Simulation summary

Calculations on the reaction Ir(MeCp)(chd)* + O* → Ir(MeCp)* + cyclo[CH(O)CHCH2CH2CHCH]* on Ir(100) (chd: 1,3-cyclohexadiene) with harmonic transition-state theory on rev-vdW-DF2 (remark: this method missed its lab check on barriers; an adsorbate's ring lies on the surface, and has nearly left its metal; the path may rise further; the barrier may be far too high, as the path may not begin at the reactant's lowest pose; only an estimate, as no saddle converged) yield a base-10 logarithm of the per-site forward rate constant in s⁻¹ at 200 °C and unit coverages of -1.9, a base-10 logarithm of the per-site forward rate constant in s⁻¹ at 300 °C and unit coverages of 0.7 and a base-10 logarithm of the per-site forward rate constant in s⁻¹ at 400 °C and unit coverages of 2.5.
Calculations on the reaction MoO(acac)2* → MoO(acac)* + acac* on Mo(111) (acac: acetylacetonate) with harmonic transition-state theory on r2SCAN+rVV10//rev-vdW-DF2 (remark: the same calculation in rev-vdW-DF2 missed its lab check on barriers; the saddle has no imaginary mode on a rigid slab; the barrier may be far too high, as the path may not begin at the reactant's lowest pose; DFT didn't follow the whole path) yield a log₁₀ of the forward rate constant kf (s⁻¹) at 200 °C of 9.6, a log₁₀ of the forward rate constant kf (s⁻¹) at 300 °C of 10.0, a log₁₀ of the forward rate constant kf (s⁻¹) at 400 °C of 10.3 and a log10 kb (s⁻¹ per site, unit coverages) at 300 °C of 5.5.
Calculations on CHCHCCH(O)CH2CH2CC* → CHCHCCH(O)CH2CHCC* + H* on Rh(100) with harmonic transition-state theory on optB88-vdW//rev-vdW-DF2 (remark: the same calculation in rev-vdW-DF2 missed its lab check on barriers) yield a log₁₀ of the forward rate constant kf (s⁻¹) at 200 °C of 2.2, a log₁₀ of the forward rate constant kf (s⁻¹) at 300 °C of 4.2, a log₁₀ of the forward rate constant kf (s⁻¹) at 400 °C of 5.6 and a log10 kb (s⁻¹ per site, unit coverages) at 300 °C of 8.1.
Calculations on the elementary step Si2H6_ad → 2 SiH3_ad on Ru(10-15) with a Si precoverage of 5.9 × 10¹⁴ atoms/cm² (slab area 1.35 × 10⁻¹⁴ cm² per cell) with harmonic transition-state theory on rev-vdW-DF2 (remark: this method missed its lab check on clean surfaces' barriers; an adsorbate has partly split; an adsorbed state may be short-lived; it may split as it lands) yield a log₁₀ of the forward rate constant kf (s⁻¹) at 200 °C of 10.2, a log₁₀ of the forward rate constant kf (s⁻¹) at 300 °C of 10.6 and a log₁₀ of the forward rate constant kf (s⁻¹) at 400 °C of 10.9.